When neutral antisite Ir on the Sn sublattice (Ir_Sn) in Sr5IrSnN2 (space group No. 123) (36 atoms per supercell) is calculated with HSE12s (remark: not the ground state; doubtful: the run may have ended in a false, metastable or unconverged electronic or spin state), the total magnetization of the cell is 0.215 Bohr magnetons and the maximum local spin moment is 0.021 Bohr magnetons.

When substitutional Hg on the Al site (Hg_Al) in La2ScAlO6 (space group No. 14) (1 out of 4) is calculated with PBEsol (remark: doubtful: the moment doesn't fit the electron count, so bands are partly filled on this k-mesh), the total magnetization of the cell is 0.778 Bohr magnetons and the maximum local spin moment is 0.200 Bohr magnetons.

When a neutral Na vacancy (site 2 of 2) in Na2ZnO2 (space group P21/c) (40-atom cell) is calculated with r²SCAN, the total magnetization of the cell is 0.934 Bohr magnetons and the maximum local spin moment is 0.083 Bohr magnetons.

When a neutral missing N atom (v_N) in AgNCO (space group No. 63) (32 atoms per supercell) is calculated with r2SCAN+D3(BJ)-ATM, the total magnetization of the cell is 0.994 Bohr magnetons and the maximum local spin moment is 0.145 Bohr magnetons.

When a neutral Bi interstitial in Cs2SrMgBi2 (space group P-4m2) (24-atom cell) is calculated with WC, the total magnetization of the cell is 1 Bohr magnetons and the maximum local spin moment is 0.268 Bohr magnetons.

When substitutional Se on the Ga site (Se_Ga) in wurtzite GaP (space group No. 186) (4.17% Se substitution) is calculated with r²SCAN, the total magnetization of the cell is 1 Bohr magnetons and the maximum local spin moment is 0.201 Bohr magnetons.

We ran r²SCAN on Pt substituting for Li (site 3 of 3) in beta-Li3TaO4 (space group C2/c) (1 in 12) and found that its total magnetization of the cell is 1 Bohr magnetons and its maximum local spin moment is 0.631 Bohr magnetons.

When a neutral missing N atom (v_N) (next to 3 Si) in GeSi5N8 (space group No. 82) (28 atoms per supercell) is calculated with TM (remark: doubtful: the cell isn't fully relaxed), the total magnetization of the cell is 1 Bohr magnetons and the maximum local spin moment is 0.194 Bohr magnetons.

When substitutional Mn on the Cr site (Mn_Cr) in CrF5 (space group No. 57) (1 out of 4) is calculated with rVV10, the total magnetization of the cell is 5 Bohr magnetons and the maximum local spin moment is 1.846 Bohr magnetons.

We ran LDA on substitutional Ir on the Si site (Ir_Si) (site 3 of 4) in 8H-SiC (12.5% Ir substitution) (remark: doubtful) and found that its total magnetization of the cell is 0.071 Bohr magnetons and its maximum local spin moment is 0.052 Bohr magnetons.

When substitutional Ir on the Nb site (Ir_Nb) in monoclinic AlNbO4 (16.7% Ir substitution) is calculated with r²SCAN, the total magnetization of the cell is 2 Bohr magnetons.

We ran HSE06+D3(BJ) on a neutral missing In atom (v_In) (site 4 of 5) in In5Ga3Se5S3 (space group No. 156) (48 atoms per supercell) (remark: doubtful) and found that its total magnetization of the cell is 0.500 Bohr magnetons and its maximum local spin moment is 0.053 Bohr magnetons.